First-principles data

Q: What does rev-vdW-DF2//r2SCAN+rVV10 give for Pt(MeCp)Me3 adsorbed on GaN(0001), with OH on three in four of the top Ga atoms and H2O on the rest (molecularly adsorbed at 0.95 per nm²) (remark: not checked against measurements; the slab has an unscreened polarization field; the surface is metastable, as it has a lower form)?
A: The E_ads (negative for stable adsorption) is -0.52 eV.

Q: What does RPBE give for a single magnesium atom on the (110) face of tantalum (remark: the same calculation in r2SCAN+rVV10 missed its lab check on barriers)?
A: The hopping barrier along the easiest diffusion direction is 0.102 eV.

Task: estimate the r2SCAN+rVV10//rev-vdW-DF2 result for N(CH3)2(ads) → CH3NCH2(ads) + H(ads) on TaSi2(10-12) (Si termination, Si precoverage 11.8 nm⁻²) (A = 1.53 nm²) (remark: the same calculation in rev-vdW-DF2 missed its lab check on clean surfaces' barriers).
Answer: barrier height from the adsorbed reactant to the transition state 1.37 eV, reverse activation barrier from the separately adsorbed products 1.86 eV and transition-state energy relative to that on the clean surface, both referenced to the gas phase -0.11 eV

Task: estimate the ωB97M-V/SMD//B3LYP-D4 with no outer waters result for the uncharged aqueous species [Fe(NO3)(OH)(H2O)4] (octahedral, quintet, ligand bound by 1 O; ligand, in any protonation state: nitrate).
Answer: partial charge on Fe from IAO population analysis 1.40 e, NO3 ligand charge (IAO) -0.86 e, IAO fragment charge of the hydroxido ligand -0.77 e, mean net charge per inner-sphere water molecule in the intrinsic atomic orbital basis 0.06 e, q_IAO(most positive H) 0.430 e and Fe spin population 3.76

Task: estimate the DFT-r2SCAN result for C on Si's site next to F on O's site in alpha-quartz SiO2 [P3221] (net spin 0 μB at charge +1 and 1 μB at charge 0, in a metastable form at charge +1) (remark: it has rearranged away from the named sites; the carrier changes its orbital on the way; such barriers missed their lab check, and real ones can be far lower).
Answer: Marcus electron-capture barrier, q = +1 0.01 eV, classical barrier for hole capture at charge state 0 (configuration-coordinate diagram) 0.32 eV and Marcus activation energy for hole capture by the defect in charge state 0 0.37 eV

Task: estimate the HSE06 ΔSCF on r2SCAN geometries result for a Zn atom (with a share of the trapped electrons; neighbours O at 2.00, 2.02 and 2.05 Å; nearest metal Zn at 2.53 Å; 1.69 Å from the defect) at an O vacancy (charge 0; the missing O was bonded to 1 Ga and 3 Zn; nearest metals Zn at 1.7 Å, Zn at 1.7 Å, Zn at 1.9 Å, Ga at 2.1 Å and Ga at 3.3 Å) in non-crystalline In–Ga–Zn oxide with [In]:[Ga]:[Zn] = 1:3:6 (remark: not checked against measurements; a learned potential made the glass).
Answer: Zn 2p core-level shift (CLS) from the mean Zn binding energy in the pristine film -0.13 eV

Q: What does optB88-vdW//rev-vdW-DF2 give for the reaction HF* → F* + H* on Ru/Si-terminated CsCl-type RuSi(110) precovered with 10.3 F per nm² (A = 0.97 nm²) (remark: the same calculation in rev-vdW-DF2 missed its lab check on clean surfaces' barriers; the layer has a lower arrangement that the search missed; the barrier may be too high, as the path starts above the reactants' lowest state; the surface itself rearranges; counts from the reactant's rearranged layer; the top may be too high, as its layer is in a higher form than the reactant's; the search may have missed a lower arrangement of the layer; may include a further rebuilding of the surface; the layer is metastable; a lower path, on which other bonds change too, may exist; it binds differently on the clean surface)?
A: The transition-state energy relative to that on the clean surface, both referenced to the gas phase is 0.69 eV.

Q: What does r2SCAN on HSE06 geometries give for the v_Al-Hf_Al complex in sapphire (aluminium oxide) (charge 0, spin 1, about C1 symmetry, nucleus: O with 4 Al at 1.85 to 2.08 Å, 2.29 Å from the atom with the most spin) (remark: in a test radical the isotropic part was over 25% off the all-electron value)?
A: The ¹⁷O hyperfine coupling (A_xx + A_yy + A_zz)/3 is -19.2 MHz and the anisotropic ¹⁷O hyperfine coupling constant b (A∥ = a + 2b) is -12.6 MHz.

Q: What does HSE06 ΔSCF on r2SCAN geometries give for F on C's site next to Mg on Si's site in 4H-SiC [P63mc] (4H polytype, charge +1, on the Si site with 4 C at 1.88 to 1.89 Å and the C site with 4 Si at 1.88 to 1.90 Å, atom: F with 3 Si at 1.88 to 2.31 Å and 1 Mg at 2.06 Å, part of the defect) (remark: such values missed their lab check, which had only other elements)?
A: The F 1s core-level shift with respect to F_C in the +1 charge state is 0.44 eV.

Q: What does LAK on r2SCAN geometries give for an O atom (bonded to 3 In; 3.39 Å from the defect) at an O vacancy holding one H (charge -1; as H on metal; the missing O was bonded to 1 In, 1 Ga and 1 Zn; nearest metals Ga at 1.5 Å, In at 1.8 Å, Zn at 2.1 Å, In at 3.6 Å and In at 3.6 Å) in non-crystalline In–Ga–Zn oxide with [In]:[Ga]:[Zn] = 2:1:1 (remark: such values missed their lab check; a learned potential made the glass; it may ionize in a larger cell; metals trap two of the electrons, and in HSE06 such forms are almost never as stable as charge +1)?
A: The ¹⁷O quadrupole coupling constant (C_Q) is 5.18 MHz.

Q: What does binary-encounter-Bethe (BEB) theory on G0W0 levels//ωB97X-D3(BJ) give for gaseous Si(CF3)2 (name: bis(trifluoromethyl)silicon) (remark: not checked against measurements)?
A: The electron-impact TICS at 12 eV is 0.150 Å², the electron-impact TICS at 15 eV is 0.619 Å², the electron-impact TICS at 20 eV is 2.24 Å², the electron-impact TICS at 30 eV is 6.12 Å², the electron-impact TICS at 50 eV is 10.3 Å² and the electron-impact TICS at 70 eV is 12.1 Å².

Task: estimate the ωB97M-V//r2SCAN+rVV10 result for the reaction Cu* + Br* + Hhfac(g) → Cu vacancy + Cu(hfac)(g) + HBr(g) at a top Cu atom (originally bonded to 3 Br) on CuBr surface with (110) orientation (cell area 1.78 nm²) (remark: r2SCAN+rVV10 missed its lab check on which materials etch; the whole slab distorted, so it may not be the real surface).
Answer: overall reaction energy, normalized per atom removed 3.15 eV

Q: What does r2SCAN with semicore states give for a Zn atom (bonded to 4 O at 1.91 to 2.03 Å) in amorphous In-Zn oxide (In:Zn = 1:2) (defect-free, quenched sample 3) (remark: such values missed their lab check; a learned potential made the glass)?
A: The electric quadrupole interaction constant C_Q(⁶⁷Zn) is 20.4 MHz.

Task: estimate the DFT-r2SCAN result for Ca/W co-doped tetragonal ZrO2 (P42/nmc) with 6.25% Ca and 6.25% W on the cation sites (zero external stress, random alloy modelled by one Zr28Ca2W2O64 SQS) (remark: the same calculation in r2SCAN+rVV10 missed its lab check).
Answer: energy difference from the polar Pca2_1 phase, E − E(Pca2_1) -8.6 meV per formula unit

Q: What does r2SCAN ΔSCF on HSE06 geometries give for an O atom (bonded to 1 H at 0.96 Å and 2 Al at 1.80 to 1.88 Å; bonded to the added H; 3.0 Å into the amorphous Al2O3 from the interface) at an O vacancy with added 2 H (charge +4; 2.4 Å into the amorphous Al2O3 from the interface) in a stack of amorphous Al2O3 on amorphous SiO2 (remark: atoms' shifts narrowly missed their lab check; one small model of the interface; includes a wider rearrangement of the stack; an unsure alignment; atoms move off their sites; the passivant doesn't stay bonded at the defect)?
A: The O 1s binding energy shift with respect to the same atom without the defect is 3.79 eV.

Q: What does PBEsol ΔSCF on HSE06 geometries give for an added F atom (bonded to 1 Si at 1.64 Å; 1.7 Å into the amorphous SiO2 from the interface at the Si face (0001) of 4H-SiC) at a regular C-C bond with added F (charge -1; 0.2 Å into the 4H-SiC from the interface at the Si face (0001) of 4H-SiC) in a stack of model 4 of the polar SiO2/4H-SiC interfaces (remark: atoms' shifts narrowly missed their lab check; one small model of the interface; the passivant doesn't stay bonded at the defect)?
A: The F 1s XPS peak position in binding energy (4H-SiC VBM at zero, calibrated to one measured peak) is 683.44 eV.

Task: estimate the LAK on r2SCAN+rVV10 geometries result for 2H-MoTe2 (space group P63/mmc) with As replacing 1% of the Te atoms (2.6×10²⁰ cm⁻³) (ordered uncharged dopants in a bulk layered crystal, r2SCAN+rVV10-optimized lattice of the undoped material, spin-orbit effects ignored) (remark: not checked against measurements).
Answer: magnetic moment per dopant atom 0.69 Bohr magnetons, site-projected magnetic moment of As 0.06 Bohr magnetons and magnetic moment on the ligands of As 0.23 Bohr magnetons

Q: What does PBEsol on HSE06 geometries give for Al on Si's site next to Se on Si's site in diamond cubic Si [Fd-3m] (charge 0, spin 1/2, about C3v symmetry, nucleus: Si with 4 Si at 2.35 to 2.36 Å, 5.81 Å from the atom with the most spin, mean of 6 alike) (remark: probably depends on the cell's size; the isotropic part lacks core polarization)?
A: The isotropic part of the ²⁹Si hyperfine tensor is -19.4 MHz and the b(²⁹Si) (A∥ = a + 2b) is -0.45 MHz.

Task: estimate the transition-state theory with Eckart tunneling on PBE0-D3(BJ)//ωB97X-D3(BJ) result for the gas-phase abstraction Ga(C2H5)3 + NH2 → Ga(C2H4)(C2H5)2 + NH3 (remark: overstated, as the saddle lies below the reactants).
Answer: log10 of the high-pressure-limit rate constant (cm³ molecule⁻¹ s⁻¹) at 100 °C -9.2, log10 of the high-pressure-limit rate constant (cm³ molecule⁻¹ s⁻¹) at 200 °C -9.2, log10 of the high-pressure-limit rate constant (cm³ molecule⁻¹ s⁻¹) at 300 °C -9.2 and log10 of the high-pressure-limit rate constant (cm³ molecule⁻¹ s⁻¹) at 400 °C -9.3

Q: What does PBEsol on HSE06 geometries give for the Y_Hf-N_O complex in HZO [Pc] (polar orthorhombic phase, Hf and Zr in alternate (001) planes, charge +3, spin 1/2, on the O site with 2 Hf and 1 Zr at a mean 2.11 Å, about C1 symmetry, nucleus: Hf with 7 O at 2.07 to 2.34 Å, 3.19 Å from the atom with the most spin) (remark: the isotropic part lacks core polarization)?
A: The Hf-177 isotropic HFCC is 23.8 MHz and the ¹⁷⁷Hf dipolar HFC A_dip (A∥ = A_iso + 2A_dip) is 3.19 MHz.

Q: What does DFT-HSE06 give for Be on B's site next to a vacancy of B in BN [F-43m] (in its lowest form at each charge) (remark: the pair may not be bound; not checked against measurements)?
A: The lowest principal value of the defect elastic dipole, q = -2, Fermi energy at the valence-band maximum (expansion positive) is 7.7 eV, the intermediate principal double-force moment of the defect (elastic dipole, positive = expansive), charge -2, Fermi level at the top of the valence band is 10.3 eV and the maximum principal elastic dipole, charge -2, E_F − E_VBM = 0 (positive for expansion) is 18.4 eV.

Task: estimate the r2SCAN+rVV10 result for a C atom (in C16H40N4Ta; bonded to 3 H and C; one of 9 alike) of reacted Ta(NtBu)(NEt2)3 (turned into C16H40N4Ta (with H from the slab, on O)) on hydroxyl-covered monoclinic HfO2(-111) with OH densities of 2.3 nm⁻² (terminal) and 2.3 nm⁻² (bridging) (adsorption density 0.57 nm⁻²) (remark: other products may be lower).
Answer: length of the C–H bond 1.09 Å, d_C-C 1.52 Å and height along the surface normal, measured from the adsorbate-free slab's topmost heavy atom 5.2 Å

Task: estimate the ωB97M-V/SMD//B3LYP-D4 result for aqueous HF + Zr(OH)3-OZr(OH)3 (ZrO2 cluster model), fourth transition state of Zr-O bond cleavage (4 further explicit waters, etchant at 1 mol/L, a path on which the metal first binds the new group; at this point: Zr-O breaks).
Answer: Zr-O WBO (bond to leaving group) 0.12, IAO charge on the central Zr atom 1.79 e and intrinsic atomic orbital (IAO) charge of the departing oxygen -0.70 e

Q: What does transition-state theory on rev-vdW-DF2//r2SCAN+rVV10 give for the etch step I2(g) → I (on its neighbour I) + I (on the site's own Ge), with the surface's Ge-I parted (the first reaction of I2 near the Ge-Ge back bond of (*Ge)GeI3; once the site has reacted with 2 HI) on Ge(111) terminated with one H per outermost Ge atom (cell area 1.25 nm²) (remark: r2SCAN+rVV10 missed its lab check on barriers; another bond may react more easily)?
A: The log10 of the rate in s⁻¹ at which a free site reacts over the barrier with the gas at 1 Torr, 250 °C is 2.6, the log10 of the rate in s⁻¹ at which a free site reacts over the barrier with the gas at 1 Torr, 600 °C is 2.7, the log10 of the rate coefficient in s⁻¹ for crossing the activation barrier from the adsorbed state, 25 °C is 1.8, the log10 of the rate coefficient in s⁻¹ for crossing the activation barrier from the adsorbed state, 250 °C is 6.6 and the log10 of the rate coefficient in s⁻¹ for crossing the activation barrier from the adsorbed state, 600 °C is 9.2.

Q: What does r2SCAN+rVV10 give for the reaction GaCl2* + H* → GaCl* + HCl(g) (elimination from an adsorbed fragment; the group's Cl leaves with the other site's H) at two bonded surface atoms (Al-H and N-GaCl2) on otherwise adsorbate-free AlN(10-10) (simulation cell of area 1.23 nm²) (remark: not checked against measurements; the products lie above the transition state; the saddle covers only part of the step; the surface rearranged as it relaxed)?
A: The barrier height ΔE‡ is 0.12 eV and the effective barrier with desorption included (largest climb from any state to a later one along the reaction path) is 2.26 eV.

Q: What does HSE06 + a hydrogenic model with r2SCAN's band mass give for Cl on Se's site in MgZn7Se8 [F-43m] (an ordered alloy, on the 16e site with 3 Zn + 1 Mg neighbours at a mean 2.47 Å) (remark: the host's gap may be too narrow; this method missed its lab check)?
A: The (+1/0) charge transition level above the VBM is 2.47 eV and the donor ionization energy (+1/0) is 0.02 eV.

Q: What does transition-state theory with Eckart tunneling on ωB97M-V//ωB97X-D3(BJ) give for the gas-phase protolysis Mo(N(CH3)2)4 + (CH3)3CNH2 → Mo((CH3)3CNH)(N(CH3)2)3 + HN(CH3)2 (remark: this method missed its lab check on rates; part of the path wasn't followed, so the barrier may be higher)?
A: The log10 of the reaction efficiency k/k_coll at 100 °C in the high-pressure limit is -17.0, the log10 of the reaction efficiency k/k_coll at 200 °C in the high-pressure limit is -14.8, the log10 of the reaction efficiency k/k_coll at 300 °C in the high-pressure limit is -13.3 and the log10 of the reaction efficiency k/k_coll at 400 °C in the high-pressure limit is -12.2.

Q: What does LAK ΔSCF on r2SCAN geometries give for a Zn atom (neighbours O at 1.93, 2.03, 2.09 and 2.09 Å; H at 1.74 Å; nearest metal Zn at 3.04 Å; 1.74 Å from the defect) at interstitial H (charge -1; as H on metal; nearest metals Zn at 1.7 Å, In at 1.8 Å, Zn at 2.7 Å, Zn at 2.8 Å and Zn at 3.0 Å) in non-crystalline In–Ga–Zn oxide with [In]:[Ga]:[Zn] = 2:1:3 (remark: not checked against measurements; a learned potential made the glass; usually not the lowest form at this charge; includes a lasting rearrangement of the glass; without the cell's charged background, about 0.2 eV higher per unit of positive charge)?
A: The Zn 2p core-level shift (CLS) from the mean Zn binding energy in the pristine film is -0.58 eV.

Task: estimate the rev-vdW-DF2 result for monolayer ZrSSe on monolayer PtSe2, Se-Zr-S from the bottom, in AbC AbC stacking (bottom-up stacking notation, uppercase anions, strained into a commensurate 1×1 cell) (remark: not checked against measurements).
Answer: valence band edge referenced to the upper vacuum level -5.670 eV and CBM energy referenced to the top-surface vacuum level -5.369 eV

Q: What does PW6B95-D3(BJ)//ωB97X-D3(BJ) give for the reactant complex of the gas-phase protolysis W(OH)Br4 + H2O → W(OH)2Br3 + HBr (doublet) (remark: not checked against measurements; strong spin-orbit coupling is left out)?
A: The enthalpy at 298 K with respect to the infinitely separated reactants is -62.9 kJ mol⁻¹.

Q: What does DFT-HSE06 give for the Be_Ga-Al_Ga complex in monoclinic gallia (charge 0, spin 1/2, on the Ga site with 4 O at a mean 1.84 Å and the Ga site with 6 O at a mean 2.00 Å, about C1 symmetry, nucleus: Be with 3 O at 1.60 to 1.65 Å, part of the defect, 2.01 Å from the atom with the most spin)?
A: The isotropic part of the beryllium-9 hyperfine coupling tensor is 1.96 MHz, the ⁹Be anisotropic hyperfine parameter b (A∥ = a + 2b) is -0.98 MHz, the ⁹Be quadrupole coupling constant is 1.39 MHz, the EFG asymmetry (V_xx − V_yy)/V_zz is 0.08, the local spin population from Voronoi analysis is -0.006 electrons and the atomic s spin population ρ_s (PAW sphere) is -0.001 electrons.

Q: What does DFT-r2SCAN give for interstitial oxygen in low-density amorphous InGaZnO4 (5.53 g/cm³) (at a site where it rests at charge 0 as a peroxide ion, with O bonded to Zn at 1.89 Å, In at 2.10 Å, and O bonded to Ga at 1.88 Å, Zn at 2.13 Å) (remark: a learned potential made the glass; not checked against measurements, and a related check on crystals missed; one site in one model)?
A: The (0/−2) charge transition level above the VBM is 0.29 eV.